an isolated pair of neutral He and B atoms (lowest electronic state found, relative to the separate atoms) was studied in scalar-relativistic LDA (remark: not checked against measurements), where its interatomic potential at 1.2 Å equals 1.689 eV, its interatomic potential at 1.3 Å equals 1.244 eV, its interatomic potential at 1.4 Å equals 0.917 eV, its interatomic potential at 1.5 Å equals 0.669 eV, its interatomic potential at 1.6 Å equals 0.479 eV and its interatomic potential at 1.8 Å equals 0.224 eV.

Within r2SCAN+rVV10//rev-vdW-DF2, the reaction B2* → 2 B* on Al-terminated γ-TiAl(110) (remark: the same calculation in rev-vdW-DF2 missed its lab check; the saddle has no imaginary mode on a rigid slab; the barrier may be too low, as DFT didn't follow the whole path; the slab's lower magnetic state isn't used) is found to have an activation energy (Ea) relative to the adsorbed reactant state of 1.60 eV.

H2 adsorbed on a full inhibitor layer of bis(dimethylamino)dimethylsilane (bound by SiMe2(NMe2)2 + H* → SiC4H12N* + C2H7N; 3.1 per nm²) on a-Ta2O5 with a surface OH coverage of 4.7 per nm² (1.27 nm² cell) was studied in ωB97M-V//r2SCAN+rVV10 (remark: r2SCAN+rVV10 missed its lab check on layers' densities and losses; one patch of a glass that a learned potential made; the slab has a lower form), where its adsorption energy for molecular (undissociated) adsorption, negative if favourable equals -0.04 eV.

Within r2SCAN on r2SCAN+rVV10 geometries, intact adsorbed BH3 on Si(100)-(2×1) with two H atoms per dimer, one at each end (coverage 0.85 per nm²) is found to have an adsorbate-induced VL shift vs. the surface before adsorption of 0.26 eV.